Task: estimate the rev-vdW-DF2 result for the reaction RuCl2(CO)3* + H* → RuCl(CO)3* + HCl* on Al/Ru-terminated RuAl(110) (remark: the barrier may be too low, as DFT didn't follow the whole path; the saddle is mainly another motion than the bond's breaking).
Answer: d(Ru–Cl) at the transition state for the bond being cleaved 4.15 Å, transition-state Cl–H distance for the bond being formed 1.34 Å, rigid-slab imaginary frequency at the first-order saddle point, given as a positive number 287 cm-1, net adsorbate charge at the transition state from Bader analysis -1.87 e and ZPVE correction to the forward barrier height -0.03 eV